Calculated properties

- molybdenum(IV) selenide, two-dimensional (2D) nanosheet: PBE conduction band minimum below the vacuum level 3.85 eV
- GeSb2Se4, sheet: HSE06@PBE (remark: doubtful) conduction band minimum below the vacuum level 5.34 eV
- CrGaBr6, two-dimensional (2D) nanosheet: HSE06 conduction band minimum below the vacuum level 4.33 eV
- Hf4TiSe10, sheet, -1% biaxial strain in its plane: PBEsol conduction band minimum below the vacuum level 5.33 eV